Computed values

formula	symmetry	system	method	result	lab value
chalcopyrite AgGaSe2	I-42d, tetragonal	(110) facet, 8.4 Å film	PBEsol	average nearest-neighbor distance 2.422 angstrom; slab thickness between the outermost nuclei 7.365 angstrom; minimum interatomic distance 2.309 angstrom	-
NiSi	Pmmn, orthorhombic	-	r²SCAN+rVV10	calculated band gap Eg 0.00 eV	NiSi (Pnma): band gap = 0 eV (metallic, no gap)